Be2Ni3Zr (Cmmm); DFT-LDA; volume: 11.1 Å³/atom
YP(100)/CaS(100) interface; r2SCAN+rVV10; shortest distance across: 2.85 Å; interface dipole: 0.765 eV
KCl(100)/AgCu2PS4(010) interface; r2SCAN+rVV10; work of separation: 0.238 J/m²; shortest distance across: 2.36 Å; interface dipole: -0.730 eV
monoclinic MoTe2(001)/Cs2ZrCl6(111) interface; r2SCAN+rVV10 (remark: this method failed a lab check: work of separation); work of separation: 0.252 J/m²
Al(100)/B(11-20) interface; r2SCAN+rVV10; shortest distance across: 2.11 Å; interface dipole: 0.832 eV
AlAs(110)/cubic CdS(110) heterostructure; r2SCAN+rVV10 with HSE06 band edges; valence offset (film less substrate): 0.916 eV; conduction offset (film less substrate): 0.786 eV
AlGaSb2(001) with a Ru2Si overlayer; r2SCAN meta-GGA; interface energy: 0.999 J/m²
FeSn(10-10)/TiO2(101) (P42/mnm) interface; r2SCAN+rVV10 (remark: this method failed a lab check: work of separation); work of separation: 1.23 J/m²
hexagonal GaN(10-10)/TaBO4(100) heterostructure, fit 2; r2SCAN+rVV10 with HSE06 band edges; valence offset (film less substrate): 2.07 eV; conduction offset (film less substrate): -0.0203 eV
TiO2(100) (P42/mnm)/AlAs(100) heterostructure; r2SCAN+rVV10 with HSE06 band edges; valence offset (film less substrate): -2.75 eV; conduction offset (film less substrate): -1.36 eV
Ca2Hf3LiO12YZr (P41); r2SCAN meta-GGA; net magnetic moment: 0.00 μB/atom
P4/mbm Ta3B2(100) on P42/mnm TiO2(110); r2SCAN+rVV10 (remark: this method failed a lab check: work of separation); work of separation: 2.74 J/m²
PbS(100)/Ba2ZnN2(001) interface; r2SCAN+rVV10; work of separation: 1.02 J/m²; shortest distance across: 2.74 Å; interface dipole: 2.92 eV
MgO(100)/CaO(100) heterostructure; r2SCAN+rVV10 with HSE06 band edges; valence offset (film less substrate): -0.749 eV; conduction offset (film less substrate): 0.632 eV
RuO2(100)/Ta(110) interface, fit 3; r2SCAN+rVV10; work of separation: 5.74 J/m²; shortest distance across: 1.97 Å; contact potential: 0.841 eV
Cu2Mg11S12 (R-3m); r2SCAN meta-GGA; bulk modulus: 82 GPa